Task: estimate the PET-OMAD-S+D3(BJ) (machine-learned potential) result for orthorhombic HgSeTe2Zn2 (space group #44).
Answer: B0 55 GPa

Q: What does PBEsol give for tetragonal AlHfRh4Zn2 (space group #123)?
A: The B0 is 206 GPa.